Simulation summary

DD-r²SCAN gives a substitutional cobalt impurity at the tin site (Co_Sn) in cassiterite (SnO2) (total magnetic moment 1 μB for q = 0 and 2 μB for q = -1, metastable configuration at q = -1) (remark: a lower electronic state was found) a mass-weighted displacement ΔQ between the charge states (0/-1) of 1.53 amu^½ Å and a largest displacement of an atom between the charge states (0/-1) of 0.13 Å.
PBEsol ΔSCF on r²SCAN geometries gives antisite carbon on the silicon sublattice neighboring a substitutional boron impurity at the silicon site (C_Si–B_Si) in 4H-SiC (4H polytype, charge +1, on the Si site with 4 C at 1.88 to 1.89 Å, atom: Si with 4 C at 1.86 to 1.95 Å, 3.1 Å from the defect) (remark: such values missed their lab check; the frozen core may make Si's shifts 10 to 20% too large) a core-level Si 2p binding-energy shift (relative to the same site in the perfect crystal) of 0.48 eV and a core-level Si 2p binding-energy shift (relative to the mean over Si's sites in the perfect crystal) of 0.46 eV.